DFT results

## anatase (TiO₂), Cr substituting for Ti, charge -1, spin 3/2, about D2d symmetry, nucleus: Ti with 6 O at 1.90 to 2.01 Å, 3.01 Å from the atom with the most spin, mean of 4 alike
HSE06 hybrid DFT results
remark: hardly checked against measurements for such a metal
A_iso(⁴⁷Ti): -1.07 MHz
axial component of the ⁴⁷Ti hyperfine tensor, (A∥ − a_iso)/2: -0.18 MHz